Calculated properties

compound  case  theory  remark  result
hydroxylated m-ZrO2(-111) slab with 4.5 bridge-bonded OH per nm² of surface  O atom (in C9H17N2O3Zr; bonded to O and C; one of 2 alike) of the adsorbed product of the step O-Zr(C5H5)(NMe2)2* + O3 → O-Zr(NMe2)2(C5H5O3)* (earlier: ZrCp(NMe2)3 binds at O-H and loses NMe2 as HNMe2), coverage 0.75 per nm²  r2SCAN on r2SCAN+rVV10 geometries  the product may have lower forms  ground-state Bader charge of O -0.53 e
alpha-quartz SiO2  N_O–H_i pair, charge 0  DFT-r2SCAN  -  mean Bader charge per atom for 2 O atoms lying 3.1 Å from the defect center -1.62 e; mean Bader charge per atom for 2 O atoms lying 3.2 Å from the defect center -1.62 e; QTAIM charge of a single Si atom 3.3 Å away from the defect centre 3.23 e; QTAIM charge of a single Si atom 3.5 Å away from the defect centre 3.23 e
hydroxylated monoclinic HfO2 (-111) facet with 2.3 terminal OH and 2.3 μ-OH groups per nm²  surface O atom (bonded to 2 Hf, and to C of the adsorbate; 0.7 Å below the adsorbate-free surface's top heavy atom) beside intact adsorbed Mo(CO)6, coverage 0.76 per nm²  r2SCAN on r2SCAN+rVV10 geometries  a bond of the surface opens  ground-state Bader charge of O -1.30 e; atoms-in-molecules (AIM) charge on O with the core vacancy present and its charge counted -0.78 e
bare amorphous InGaZnO4  surface O atom (bonded to 2 Ga, and to B of the adsorbate; 0.3 Å below the adsorbate-free surface's top heavy atom) beside intact adsorbed BF3, coverage 0.86 per nm²  r2SCAN on r2SCAN+rVV10 geometries  one small patch, and a learned potential made the glass  ground-state Bader charge of O -1.36 e; atoms-in-molecules (AIM) charge on O with the core vacancy present and its charge counted -0.82 e
corundum (Al2O3)  C_Al–H_i pair, charge 0, atom: O with 1 C at 1.45 Å and 3 Al at 1.92 to 2.23 Å, 1.4 Å from the defect  DFT-r2SCAN  -  ground-state Bader charge of O -1.41 e; Bader charge difference Δq of O (defective minus pristine crystal) 0.26 e